Relaxed structures from a DFT study of these cases:
- a 2-atom Ir cluster on bare monoclinic ZrO2(-111)
- a single Ir adatom on bare monoclinic ZrO2(-111)
- a 3-atom Ir cluster on bare monoclinic ZrO2(-111)
- a 4-atom Ir cluster on bare monoclinic ZrO2(-111)
- a 5-atom Ir cluster on bare monoclinic ZrO2(-111)
- a 6-atom Ir cluster on bare monoclinic ZrO2(-111)

They can include metastable forms and reference structures, such as a clean host or a free molecule. Learned potentials proposed many of the starting structures, and made any amorphous part.

A slab (Ir2O72Zr36, net moment 2 μB), relaxed in rev-vdW-DF2 with the first 36 atoms held:
110
Lattice="11.9703 0 0 -4.9808 11.1149 0 0 0 27.3" pbc="T T F"
O 8.003 3.232 2
O 2.352 6.937 2
O -3.298 10.642 2
O 10.682 0.442 2.446
O 5.032 4.147 2.446
O -0.619 7.852 2.446
O 4.436 0.532 2.537
O -1.214 4.237 2.537
O 5.106 7.942 2.537
O 8.232 0.659 2.926
Zr 9.528 2.347 2.899
O 2.582 4.364 2.926
Zr 3.877 6.052 2.899
O -3.069 8.069 2.926
Zr -1.773 9.757 2.899
O 1.8 2.027 3.142
O 8.12 5.732 3.142
O 2.47 9.437 3.142
Zr 3.832 2.599 3.155
Zr -1.819 6.304 3.155
Zr 4.501 10.009 3.155
Zr 6.307 0.128 3.431
Zr 0.589 0.353 3.428
Zr 0.657 3.833 3.431
Zr 6.909 4.058 3.428
Zr 6.976 7.538 3.431
Zr 1.258 7.762 3.428
O 5.876 2.143 3.948
O 0.226 5.848 3.948
O 6.546 9.553 3.948
O -0.562 2.257 4.149
O 5.758 5.962 4.149
O 0.108 9.667 4.149
O 8.593 3.098 4.498
O 2.943 6.803 4.498
O -2.708 10.508 4.498
O 3.773 2.963 5.147
O -1.878 6.669 5.147
O 4.442 10.379 5.143
O 6.695 0.218 5.518
O 1.05 3.917 5.519
O 7.367 7.622 5.516
O 6.558 4.012 5.748
O 0.239 0.306 5.751
O 0.908 7.712 5.751
Zr 5.538 2.066 6.055
Zr -0.109 5.773 6.055
Zr 6.211 9.481 6.073
O 4.243 0.47 6.206
O -1.401 4.176 6.208
O 4.913 7.879 6.189
Zr -0.273 2.294 6.308
Zr 6.044 6.005 6.302
Zr 0.394 9.708 6.304
Zr 8.612 3.612 6.527
Zr 2.965 7.31 6.528
Zr -2.696 11.008 6.534
O 9.742 1.725 6.63
O 4.097 5.421 6.638
O -1.557 9.133 6.638
Zr 8.456 0.123 6.77
Zr 2.8 3.821 6.777
Zr -2.855 7.538 6.775
O 1.781 1.886 7.098
O 8.089 5.604 7.091
O 2.444 9.3 7.085
O 7.292 1.986 7.308
O 1.644 5.672 7.317
O -4.009 9.386 7.307
O 4.559 2.922 7.695
O -1.081 6.633 7.686
O 5.212 10.327 7.697
O -0.25 2.795 8.344
O 6.081 6.58 8.338
O 0.425 10.24 8.335
O 8.912 3.658 8.671
O 3.263 7.339 8.665
O -2.377 11.065 8.708
O 8.075 0.067 8.884
O 2.465 3.748 8.898
O -3.168 7.446 8.899
Zr 1.456 1.853 9.434
Zr 7.668 2.092 9.388
Zr 7.765 5.56 9.408
Zr 2.042 5.771 9.398
Zr 2.097 9.24 9.39
Zr -3.486 9.45 9.438
O 0.162 0.153 9.638
O 6.528 3.896 9.642
Zr 4.51 3.304 9.683
Zr -1.117 6.977 9.678
O 0.907 7.561 9.684
Zr 5.077 10.758 9.707
Zr -1.194 3.543 9.947
O 0.129 5.218 9.929
O 5.768 1.558 9.954
Zr 5.122 7.238 9.958
O 6.456 8.987 10.041
Zr -0.488 10.964 9.965
O 9.518 1.691 10.31
O 3.916 5.384 10.31
O -1.602 9.023 10.253
O 3.319 1.768 10.419
O -2.335 5.436 10.409
O 3.964 9.14 10.377
O 6.659 6.357 10.847
O 1.044 10.077 10.847
O 0.335 2.638 10.854
Ir 7.163 10.306 11.566
Ir -4.138 10.762 13.657

A slab (Ir3O72Zr36, net moment 1 μB), relaxed in r2SCAN+rVV10 with the first 36 atoms held:
111
Lattice="11.9703 0 0 -4.9808 11.1149 0 0 0 27.3" pbc="T T F"
O 8.003 3.232 2
O 2.352 6.937 2
O -3.298 10.642 2
O 10.682 0.442 2.446
O 5.032 4.147 2.446
O -0.619 7.852 2.446
O 4.436 0.532 2.537
O -1.214 4.237 2.537
O 5.106 7.942 2.537
O 8.232 0.659 2.926
Zr 9.528 2.347 2.899
O 2.582 4.364 2.926
Zr 3.877 6.052 2.899
O -3.069 8.069 2.926
Zr -1.773 9.757 2.899
O 1.8 2.027 3.142
O 8.12 5.732 3.142
O 2.47 9.437 3.142
Zr 3.832 2.599 3.155
Zr -1.819 6.304 3.155
Zr 4.501 10.009 3.155
Zr 6.307 0.128 3.431
Zr 0.589 0.353 3.428
Zr 0.657 3.833 3.431
Zr 6.909 4.058 3.428
Zr 6.976 7.538 3.431
Zr 1.258 7.762 3.428
O 5.876 2.143 3.948
O 0.226 5.848 3.948
O 6.546 9.553 3.948
O -0.562 2.257 4.149
O 5.758 5.962 4.149
O 0.108 9.667 4.149
O 8.593 3.098 4.498
O 2.943 6.803 4.498
O -2.708 10.508 4.498
O 3.778 2.957 5.146
O -1.883 6.685 5.117
O 4.455 10.374 5.139
O 6.696 0.216 5.511
O 1.04 3.884 5.512
O 7.361 7.638 5.511
O 0.265 0.325 5.734
O 6.561 4.009 5.74
O 0.909 7.728 5.711
Zr 5.542 2.066 6.049
Zr 6.217 9.488 6.046
Zr -0.117 5.782 6.052
O 4.251 0.467 6.172
O -1.397 4.163 6.204
O 4.931 7.893 6.203
Zr -0.281 2.296 6.296
Zr 6.048 6.009 6.301
Zr 0.395 9.691 6.309
Zr 8.61 3.616 6.505
Zr 2.967 7.311 6.489
Zr -2.67 11.041 6.514
O 9.719 1.733 6.578
O 4.118 5.428 6.617
Zr 8.453 0.142 6.748
O -1.546 9.153 6.664
Zr 2.813 3.846 6.765
Zr -2.852 7.539 6.751
O 2.477 9.306 7.045
O 1.778 1.917 7.144
O 8.079 5.609 7.075
O 1.686 5.677 7.175
O 7.284 1.975 7.306
O -3.997 9.428 7.302
O -1.221 6.563 7.599
O 4.579 2.907 7.697
O 5.27 10.403 7.668
O 6.075 6.528 8.341
O 0.499 10.385 8.324
O -0.328 2.664 8.355
O 8.869 3.633 8.637
O 3.363 7.362 8.661
O -2.353 11.088 8.665
O 0.763 7.678 8.826
O 8.13 0.054 8.861
O 2.526 3.845 8.884
O -3.167 7.504 8.881
Zr 2.008 5.904 9.316
Zr 2.166 9.189 9.278
Zr 1.442 1.923 9.397
Zr 7.655 2.048 9.38
Zr 7.75 5.572 9.379
Zr -3.59 9.529 9.372
O -0.003 5.202 9.461
Zr -1.12 7.067 9.609
Zr 5.21 10.761 9.643
Zr 4.54 3.268 9.683
O 6.551 3.858 9.668
O 0.283 0.256 9.794
Zr -1.326 3.542 9.874
O 6.465 9.012 9.868
Zr -0.528 10.923 9.903
O 5.8 1.477 10.05
Zr 5.187 7.346 9.957
O 9.54 1.704 10.294
O -2.328 5.44 10.328
O -1.742 9.134 10.262
O 4.04 9.24 10.329
O 3.311 1.745 10.363
O 4.162 5.296 10.435
O 6.732 6.443 10.822
O 0.395 3.001 10.851
O 0.907 9.682 10.868
Ir 0.696 5.237 11.379
Ir 1.337 7.688 11.526
Ir 2.981 5.976 11.921

A slab (Ir3O72Zr36, net moment 1 μB), relaxed in r2SCAN+rVV10 with the first 36 atoms held:
111
Lattice="11.9703 0 0 -4.9808 11.1149 0 0 0 27.3" pbc="T T F"
O 8.003 3.232 2
O 2.352 6.937 2
O -3.298 10.642 2
O 10.682 0.442 2.446
O 5.032 4.147 2.446
O -0.619 7.852 2.446
O 4.436 0.532 2.537
O -1.214 4.237 2.537
O 5.106 7.942 2.537
O 8.232 0.659 2.926
Zr 9.528 2.347 2.899
O 2.582 4.364 2.926
Zr 3.877 6.052 2.899
O -3.069 8.069 2.926
Zr -1.773 9.757 2.899
O 1.8 2.027 3.142
O 8.12 5.732 3.142
O 2.47 9.437 3.142
Zr 3.832 2.599 3.155
Zr -1.819 6.304 3.155
Zr 4.501 10.009 3.155
Zr 6.307 0.128 3.431
Zr 0.589 0.353 3.428
Zr 0.657 3.833 3.431
Zr 6.909 4.058 3.428
Zr 6.976 7.538 3.431
Zr 1.258 7.762 3.428
O 5.876 2.143 3.948
O 0.226 5.848 3.948
O 6.546 9.553 3.948
O -0.562 2.257 4.149
O 5.758 5.962 4.149
O 0.108 9.667 4.149
O 8.593 3.098 4.498
O 2.943 6.803 4.498
O -2.708 10.508 4.498
O 3.778 2.947 5.14
O -1.874 6.664 5.141
O 4.434 10.376 5.127
O 6.695 0.222 5.512
O 1.047 3.916 5.509
O 7.357 7.594 5.514
O 0.239 0.32 5.727
O 6.578 4.019 5.735
O 0.912 7.713 5.742
Zr 5.551 2.068 6.048
Zr -0.108 5.772 6.05
Zr 6.203 9.487 6.062
O 4.263 0.478 6.215
O -1.403 4.179 6.176
O 4.928 7.87 6.238
Zr -0.28 2.291 6.297
Zr 6.041 5.995 6.3
Zr 0.402 9.711 6.308
Zr 8.625 3.622 6.513
Zr 2.959 7.315 6.509
Zr -2.681 11.008 6.496
O 9.749 1.744 6.64
O 4.066 5.429 6.56
O -1.539 9.127 6.615
Zr 2.807 3.843 6.742
Zr 8.458 0.124 6.766
Zr -2.843 7.544 6.754
O 1.796 1.883 7.066
O 8.097 5.612 7.126
O 2.438 9.308 7.08
O -3.972 9.394 7.2
O 7.305 1.999 7.307
O 1.634 5.672 7.303
O 5.158 10.333 7.625
O 4.602 2.99 7.666
O -1.072 6.616 7.686
O -0.191 2.919 8.317
O 0.408 10.201 8.344
O 5.979 6.309 8.36
O 3.221 7.316 8.634
O 8.927 3.661 8.661
O -2.325 11.067 8.67
O 8.114 0.062 8.896
O 2.482 3.754 8.854
O -3.148 7.495 8.868
O 0.107 0.229 9.165
Zr 1.523 1.815 9.295
Zr 7.698 2.096 9.382
Zr 7.755 5.595 9.403
Zr 2.006 5.743 9.381
Zr 2.071 9.255 9.39
Zr -3.587 9.514 9.353
O 6.308 8.865 9.465
Zr 4.551 3.336 9.645
Zr -1.113 6.96 9.674
O 0.902 7.541 9.681
Zr 5.14 10.708 9.675
O 6.6 3.925 9.823
O 5.779 1.569 9.852
Zr -1.212 3.51 9.898
Zr 4.997 7.209 9.886
O 0.14 5.168 10.007
Zr -0.497 11.016 9.968
O 9.54 1.711 10.275
O 3.367 1.832 10.34
O 3.883 5.383 10.306
O -1.505 8.974 10.334
O -2.341 5.431 10.365
O 3.959 9.095 10.358
O 6.711 6.656 10.848
O 1.056 10.124 10.832
O 0.254 2.383 10.873
Ir 0.488 0.341 11.428
Ir 6.956 8.972 11.391
Ir -2.731 9.771 11.889

A slab (Ir3O72Zr36, net moment 3 μB), relaxed in r2SCAN+rVV10 with the first 36 atoms held:
111
Lattice="11.9703 0 0 -4.9808 11.1149 0 0 0 27.3" pbc="T T F"
O 8.003 3.232 2
O 2.352 6.937 2
O -3.298 10.642 2
O 10.682 0.442 2.446
O 5.032 4.147 2.446
O -0.619 7.852 2.446
O 4.436 0.532 2.537
O -1.214 4.237 2.537
O 5.106 7.942 2.537
O 8.232 0.659 2.926
Zr 9.528 2.347 2.899
O 2.582 4.364 2.926
Zr 3.877 6.052 2.899
O -3.069 8.069 2.926
Zr -1.773 9.757 2.899
O 1.8 2.027 3.142
O 8.12 5.732 3.142
O 2.47 9.437 3.142
Zr 3.832 2.599 3.155
Zr -1.819 6.304 3.155
Zr 4.501 10.009 3.155
Zr 6.307 0.128 3.431
Zr 0.589 0.353 3.428
Zr 0.657 3.833 3.431
Zr 6.909 4.058 3.428
Zr 6.976 7.538 3.431
Zr 1.258 7.762 3.428
O 5.876 2.143 3.948
O 0.226 5.848 3.948
O 6.546 9.553 3.948
O -0.562 2.257 4.149
O 5.758 5.962 4.149
O 0.108 9.667 4.149
O 8.593 3.098 4.498
O 2.943 6.803 4.498
O -2.708 10.508 4.498
O 3.777 2.946 5.141
O -1.873 6.663 5.14
O 4.435 10.378 5.128
O 6.695 0.223 5.513
O 1.047 3.914 5.511
O 7.357 7.593 5.512
O 0.239 0.322 5.728
O 6.577 4.018 5.735
O 0.912 7.714 5.744
Zr 5.551 2.068 6.048
Zr -0.105 5.771 6.05
Zr 6.202 9.488 6.061
O 4.262 0.477 6.217
O -1.401 4.179 6.182
O 4.928 7.872 6.237
Zr -0.279 2.291 6.299
Zr 6.041 5.994 6.299
Zr 0.402 9.711 6.309
Zr 8.624 3.622 6.513
Zr 2.96 7.316 6.51
Zr -2.682 11.008 6.499
O 9.748 1.745 6.638
O 4.067 5.428 6.56
O -1.541 9.128 6.615
Zr 2.807 3.841 6.744
Zr -2.842 7.543 6.748
Zr 8.459 0.125 6.766
O 1.793 1.883 7.076
O 8.097 5.612 7.122
O 2.441 9.309 7.08
O -3.974 9.392 7.195
O 7.304 1.999 7.307
O 1.635 5.672 7.302
O 5.164 10.338 7.625
O 4.601 2.988 7.667
O -1.069 6.62 7.683
O -0.197 2.905 8.323
O 0.408 10.198 8.343
O 5.983 6.321 8.357
O 3.224 7.315 8.633
O 8.925 3.661 8.661
O -2.33 11.063 8.667
O 8.115 0.065 8.896
O 2.479 3.752 8.856
O -3.146 7.49 8.864
O 0.122 0.217 9.197
Zr 1.52 1.809 9.308
Zr -3.58 9.492 9.348
Zr 7.695 2.095 9.383
Zr 7.751 5.595 9.401
Zr 2.011 5.744 9.379
Zr 2.071 9.257 9.39
O 6.307 8.87 9.475
Zr 4.549 3.335 9.644
Zr -1.107 6.962 9.671
O 0.907 7.54 9.685
Zr 5.14 10.711 9.676
O 6.598 3.925 9.819
O 5.776 1.571 9.856
Zr -1.218 3.522 9.894
Zr 5.001 7.21 9.89
O 0.138 5.173 9.995
Zr -0.502 11.011 9.971
O 9.541 1.715 10.28
O 3.361 1.83 10.337
O 3.886 5.382 10.306
O -1.499 8.978 10.332
O -2.34 5.433 10.363
O 3.956 9.098 10.355
O 6.715 6.656 10.838
O 1.061 10.13 10.83
O 0.264 2.419 10.883
Ir 6.926 9.033 11.397
Ir 0.409 0.405 11.515
Ir -2.745 9.854 11.825

A slab (Ir3O72Zr36, net moment 1 μB), relaxed in r2SCAN+rVV10 with the first 36 atoms held:
111
Lattice="11.9703 0 0 -4.9808 11.1149 0 0 0 27.3" pbc="T T F"
O 8.003 3.232 2
O 2.352 6.937 2
O -3.298 10.642 2
O 10.682 0.442 2.446
O 5.032 4.147 2.446
O -0.619 7.852 2.446
O 4.436 0.532 2.537
O -1.214 4.237 2.537
O 5.106 7.942 2.537
O 8.232 0.659 2.926
Zr 9.528 2.347 2.899
O 2.582 4.364 2.926
Zr 3.877 6.052 2.899
O -3.069 8.069 2.926
Zr -1.773 9.757 2.899
O 1.8 2.027 3.142
O 8.12 5.732 3.142
O 2.47 9.437 3.142
Zr 3.832 2.599 3.155
Zr -1.819 6.304 3.155
Zr 4.501 10.009 3.155
Zr 6.307 0.128 3.431
Zr 0.589 0.353 3.428
Zr 0.657 3.833 3.431
Zr 6.909 4.058 3.428
Zr 6.976 7.538 3.431
Zr 1.258 7.762 3.428
O 5.876 2.143 3.948
O 0.226 5.848 3.948
O 6.546 9.553 3.948
O -0.562 2.257 4.149
O 5.758 5.962 4.149
O 0.108 9.667 4.149
O 8.593 3.098 4.498
O 2.943 6.803 4.498
O -2.708 10.508 4.498
O 3.781 2.96 5.141
O -1.875 6.668 5.141
O 4.439 10.376 5.127
O 6.697 0.223 5.51
O 1.047 3.922 5.508
O 7.359 7.601 5.519
O 0.239 0.318 5.733
O 6.576 4.022 5.733
O 0.91 7.709 5.741
Zr 5.547 2.068 6.049
Zr -0.113 5.773 6.052
Zr 6.211 9.487 6.068
O 4.256 0.481 6.192
O -1.406 4.178 6.165
O 4.928 7.868 6.237
Zr -0.277 2.297 6.297
Zr 6.039 5.997 6.303
Zr 0.4 9.711 6.29
Zr 8.624 3.619 6.503
Zr 2.959 7.308 6.507
Zr -2.687 11.012 6.502
O 9.752 1.744 6.648
O 4.069 5.427 6.567
O -1.537 9.134 6.615
Zr 2.805 3.841 6.748
Zr 8.459 0.124 6.762
Zr -2.844 7.557 6.76
O 1.793 1.897 7.055
O 8.097 5.607 7.117
O 2.442 9.3 7.068
O -3.97 9.397 7.239
O 7.306 2.007 7.298
O 1.632 5.666 7.31
O 5.154 10.317 7.62
O 4.599 2.977 7.677
O -1.082 6.619 7.688
O -0.183 2.951 8.307
O 0.442 10.26 8.304
O 5.993 6.32 8.37
O 3.227 7.313 8.635
O -2.326 11.099 8.647
O 8.924 3.684 8.659
O 8.107 0.07 8.882
O 2.493 3.75 8.871
O -3.177 7.472 8.86
O 0.112 0.246 9.117
Zr 1.537 1.812 9.293
Zr 7.69 2.099 9.376
Zr 7.801 5.565 9.352
Zr 1.995 5.738 9.391
Zr 2.082 9.252 9.359
Zr -3.552 9.524 9.398
O 6.356 8.841 9.508
O 0.887 7.551 9.631
Zr 4.553 3.319 9.66
Zr -1.137 7.016 9.668
Zr 5.141 10.703 9.662
O 6.595 3.941 9.822
O 5.784 1.572 9.871
Zr -1.199 3.504 9.897
Zr 4.987 7.224 9.874
Zr -0.497 10.974 9.922
O 0.151 5.17 10.044
O -1.598 9.051 10.154
O 9.521 1.728 10.259
O 3.89 5.395 10.317
O 3.947 9.099 10.322
O 3.367 1.794 10.36
O -2.336 5.448 10.36
O 0.238 2.293 10.835
O 1.036 10.084 10.804
O 6.769 6.681 10.88
Ir 0.298 0.146 11.23
Ir 6.969 8.645 11.488
Ir 7.421 10.022 13.287

A slab (Ir3O72Zr36, net moment 3 μB), relaxed in r2SCAN+rVV10 with the first 36 atoms held:
111
Lattice="11.9703 0 0 -4.9808 11.1149 0 0 0 27.3" pbc="T T F"
O 8.003 3.232 2
O 2.352 6.937 2
O -3.298 10.642 2
O 10.682 0.442 2.446
O 5.032 4.147 2.446
O -0.619 7.852 2.446
O 4.436 0.532 2.537
O -1.214 4.237 2.537
O 5.106 7.942 2.537
O 8.232 0.659 2.926
Zr 9.528 2.347 2.899
O 2.582 4.364 2.926
Zr 3.877 6.052 2.899
O -3.069 8.069 2.926
Zr -1.773 9.757 2.899
O 1.8 2.027 3.142
O 8.12 5.732 3.142
O 2.47 9.437 3.142
Zr 3.832 2.599 3.155
Zr -1.819 6.304 3.155
Zr 4.501 10.009 3.155
Zr 6.307 0.128 3.431
Zr 0.589 0.353 3.428
Zr 0.657 3.833 3.431
Zr 6.909 4.058 3.428
Zr 6.976 7.538 3.431
Zr 1.258 7.762 3.428
O 5.876 2.143 3.948
O 0.226 5.848 3.948
O 6.546 9.553 3.948
O -0.562 2.257 4.149
O 5.758 5.962 4.149
O 0.108 9.667 4.149
O 8.593 3.098 4.498
O 2.943 6.803 4.498
O -2.708 10.508 4.498
O 3.753 2.915 5.139
O -1.861 6.657 5.136
O 4.422 10.315 5.128
O 6.671 0.198 5.517
O 1.041 3.935 5.521
O 7.359 7.608 5.515
O 0.243 0.302 5.728
O 6.551 3.995 5.742
O 0.92 7.728 5.735
Zr 6.203 9.469 6.036
Zr 5.553 2.065 6.059
Zr -0.109 5.783 6.051
O 4.258 0.461 6.327
Zr -0.279 2.296 6.3
O -1.381 4.18 6.253
Zr 6.05 5.974 6.331
O 4.942 7.853 6.271
Zr 0.377 9.706 6.324
O 9.74 1.714 6.519
Zr 8.608 3.57 6.514
Zr 2.988 7.3 6.502
Zr -2.707 11.016 6.517
O 4.054 5.433 6.567
O -1.575 9.142 6.601
Zr 8.468 0.159 6.746
Zr -2.857 7.529 6.737
Zr 2.787 3.835 6.754
O 8.153 5.567 7.028
O 1.748 1.889 7.082
O 2.437 9.301 7.088
O 7.287 1.965 7.296
O 1.653 5.74 7.329
O -4.011 9.384 7.284
O 4.54 2.992 7.628
O 5.257 10.356 7.604
O -1.058 6.695 7.662
O -0.375 2.667 8.363
O 6.048 6.201 8.356
O 0.385 10.043 8.474
O 8.897 3.558 8.64
O 3.287 7.433 8.749
O -2.531 11.028 8.695
O 8.242 0.051 8.808
O 2.386 3.754 8.837
O -3.241 7.416 8.803
Zr 2.13 9.193 9.245
Zr 7.801 5.416 9.302
Zr 1.32 1.842 9.394
Zr 2.036 5.795 9.399
Zr -3.689 9.39 9.363
Zr 7.614 2.036 9.531
Zr 4.46 3.253 9.605
Zr -1.148 7.058 9.632
Zr 5.249 10.516 9.643
O 5.63 1.458 9.653
O 6.51 3.786 9.749
O 6.279 8.767 9.72
O 0.163 0.077 9.813
O 0.902 7.65 9.785
O 0.139 5.288 9.886
Zr -0.738 11.017 9.94
Zr -1.226 3.66 9.966
O 3.895 5.235 10.24
Zr 5.208 6.938 10.175
O -1.841 9.018 10.208
O 3.217 1.766 10.332
O -2.299 5.512 10.294
O 0.287 2.687 10.826
O 6.879 6.247 10.844
O 9.213 2.614 10.976
Ir 8.879 0.783 11.617
Ir 3.66 9.284 11.56
Ir 1.782 10.733 11.659
O -0.111 10.621 11.772
O 4.395 7.621 11.921

A slab (Ir3O72Zr36, net moment 1 μB), relaxed in PBEsol with the first 36 atoms held:
111
Lattice="11.9703 0 0 -4.9808 11.1149 0 0 0 27.3" pbc="T T F"
O 8.003 3.232 2
O 2.352 6.937 2
O -3.298 10.642 2
O 10.682 0.442 2.446
O 5.032 4.147 2.446
O -0.619 7.852 2.446
O 4.436 0.532 2.537
O -1.214 4.237 2.537
O 5.106 7.942 2.537
O 8.232 0.659 2.926
Zr 9.528 2.347 2.899
O 2.582 4.364 2.926
Zr 3.877 6.052 2.899
O -3.069 8.069 2.926
Zr -1.773 9.757 2.899
O 1.8 2.027 3.142
O 8.12 5.732 3.142
O 2.47 9.437 3.142
Zr 3.832 2.599 3.155
Zr -1.819 6.304 3.155
Zr 4.501 10.009 3.155
Zr 6.307 0.128 3.431
Zr 0.589 0.353 3.428
Zr 0.657 3.833 3.431
Zr 6.909 4.058 3.428
Zr 6.976 7.538 3.431
Zr 1.258 7.762 3.428
O 5.876 2.143 3.948
O 0.226 5.848 3.948
O 6.546 9.553 3.948
O -0.562 2.257 4.149
O 5.758 5.962 4.149
O 0.108 9.667 4.149
O 8.593 3.098 4.498
O 2.943 6.803 4.498
O -2.708 10.508 4.498
O 3.778 2.942 5.134
O -1.877 6.655 5.137
O 4.429 10.368 5.12
O 6.691 0.221 5.504
O 1.041 3.918 5.502
O 7.351 7.589 5.509
O 0.237 0.319 5.714
O 6.581 4.018 5.726
O 0.912 7.71 5.731
Zr 5.547 2.061 6.034
Zr -0.114 5.765 6.039
Zr 6.194 9.48 6.049
O 4.263 0.474 6.213
O -1.407 4.176 6.171
O 4.923 7.866 6.236
Zr -0.281 2.292 6.281
Zr 6.045 5.995 6.291
Zr 0.403 9.71 6.294
Zr 8.619 3.618 6.506
O 4.064 5.429 6.543
Zr 2.95 7.312 6.502
Zr -2.686 11.002 6.482
O 9.745 1.746 6.621
O -1.539 9.125 6.595
Zr 2.808 3.85 6.731
Zr -2.84 7.546 6.749
Zr 8.458 0.128 6.76
O 1.792 1.884 7.041
O 8.093 5.61 7.122
O 2.429 9.307 7.07
O -3.969 9.391 7.169
O 7.304 1.995 7.292
O 1.633 5.669 7.288
O 4.596 2.987 7.646
O 5.152 10.344 7.6
O -1.073 6.62 7.671
O -0.189 2.922 8.296
O 5.975 6.294 8.346
O 0.397 10.193 8.33
O 8.928 3.653 8.648
O 3.201 7.315 8.623
O -2.327 11.061 8.643
O 2.477 3.746 8.834
O 8.104 0.056 8.881
O -3.147 7.491 8.854
O 0.083 0.245 9.111
Zr 1.526 1.805 9.239
Zr -3.609 9.522 9.318
Zr 7.696 2.092 9.361
Zr 7.747 5.589 9.38
Zr 2 5.738 9.362
O 6.294 8.85 9.385
Zr 2.06 9.244 9.365
Zr 4.546 3.328 9.617
Zr -1.123 6.945 9.659
O 0.89 7.528 9.672
Zr 5.132 10.695 9.653
O 5.773 1.565 9.838
O 6.596 3.919 9.802
Zr -1.217 3.483 9.875
Zr 4.989 7.209 9.858
Zr -0.501 11.011 9.944
O 0.135 5.151 9.995
O 9.528 1.705 10.247
O 3.364 1.817 10.3
O -2.343 5.416 10.332
O 3.879 5.375 10.27
O 3.955 9.086 10.323
O -1.524 8.966 10.367
O 0.229 2.291 10.845
O 6.712 6.674 10.828
O 1.047 10.117 10.804
Ir 0.55 0.259 11.293
Ir 6.926 8.915 11.326
Ir -2.791 9.714 11.875

A slab (Ir3O72Zr36, net moment 1 μB), relaxed in rev-vdW-DF2 with the first 36 atoms held:
111
Lattice="11.9703 0 0 -4.9808 11.1149 0 0 0 27.3" pbc="T T F"
O 8.003 3.232 2
O 2.352 6.937 2
O -3.298 10.642 2
O 10.682 0.442 2.446
O 5.032 4.147 2.446
O -0.619 7.852 2.446
O 4.436 0.532 2.537
O -1.214 4.237 2.537
O 5.106 7.942 2.537
O 8.232 0.659 2.926
Zr 9.528 2.347 2.899
O 2.582 4.364 2.926
Zr 3.877 6.052 2.899
O -3.069 8.069 2.926
Zr -1.773 9.757 2.899
O 1.8 2.027 3.142
O 8.12 5.732 3.142
O 2.47 9.437 3.142
Zr 3.832 2.599 3.155
Zr -1.819 6.304 3.155
Zr 4.501 10.009 3.155
Zr 6.307 0.128 3.431
Zr 0.589 0.353 3.428
Zr 0.657 3.833 3.431
Zr 6.909 4.058 3.428
Zr 6.976 7.538 3.431
Zr 1.258 7.762 3.428
O 5.876 2.143 3.948
O 0.226 5.848 3.948
O 6.546 9.553 3.948
O -0.562 2.257 4.149
O 5.758 5.962 4.149
O 0.108 9.667 4.149
O 8.593 3.098 4.498
O 2.943 6.803 4.498
O -2.708 10.508 4.498
O 3.781 2.962 5.148
O 4.432 10.39 5.127
O -1.878 6.663 5.155
O 6.694 0.228 5.519
O 1.048 3.922 5.519
O 7.362 7.59 5.522
O 0.236 0.316 5.725
O 6.581 4.025 5.747
O 0.907 7.711 5.752
Zr 5.546 2.074 6.055
Zr -0.113 5.769 6.059
Zr 6.198 9.483 6.062
O 4.255 0.48 6.217
O -1.405 4.17 6.183
O 4.916 7.865 6.214
Zr -0.273 2.284 6.321
Zr 6.042 6.003 6.312
Zr 0.4 9.716 6.316
Zr 8.622 3.621 6.528
Zr 2.951 7.313 6.52
Zr -2.692 11.006 6.504
O 4.068 5.432 6.589
O -1.532 9.127 6.631
O 9.754 1.738 6.676
Zr 8.451 0.122 6.776
Zr 2.801 3.843 6.766
Zr -2.84 7.544 6.789
O 1.805 1.89 7.064
O 2.426 9.309 7.095
O 8.096 5.617 7.162
O -3.972 9.377 7.204
O 7.298 2.009 7.327
O 1.627 5.673 7.329
O 5.104 10.261 7.625
O 4.6 2.982 7.693
O -1.073 6.598 7.724
O -0.18 2.966 8.351
O 5.987 6.367 8.379
O 0.416 10.23 8.37
O 8.948 3.67 8.686
O 3.22 7.331 8.659
O -2.287 11.062 8.69
O 8.129 0.084 8.916
O 0.083 0.264 8.88
O 2.475 3.752 8.887
O -3.125 7.54 8.92
Zr 1.495 1.776 9.304
Zr 7.709 2.112 9.404
Zr 7.753 5.619 9.43
Zr 2.001 5.745 9.411
Zr 2.093 9.268 9.412
Zr -3.643 9.599 9.356
O 6.311 8.896 9.493
Zr 4.535 3.345 9.675
Zr -1.117 6.954 9.72
O 0.891 7.556 9.696
Zr 5.191 10.755 9.66
O 6.596 3.953 9.831
O 5.793 1.593 9.912
Zr -1.208 3.501 9.942
Zr 4.984 7.236 9.916
Zr -0.465 11.049 9.997
O 0.15 5.169 10.096
O 9.546 1.721 10.313
O 3.88 5.398 10.341
O 3.365 1.825 10.375
O -2.346 5.431 10.409
O 3.98 9.127 10.378
O -1.487 8.982 10.506
O 0.232 2.261 10.918
O 6.712 6.682 10.894
O 1.081 10.136 10.866
Ir 6.995 8.915 11.428
Ir 0.662 0.26 11.516
Ir -2.682 9.665 11.967
